Computed values

clean (10-10) surface of GaN strained in-plane by +3.0%, reaction NH3(g) → NH2* + H* (dissociative adsorption; NH2 goes to the Ga atom and H to the N atom) at two bonded surface atoms (bare Ga and bare N), cell cross-section 1.40 nm² parallel to the surface; r2SCAN+rVV10; transition-state Bader charge of the reacting Ga atom: 1.67 e; transition-state Bader charge of the reacting H atom: 0.49 e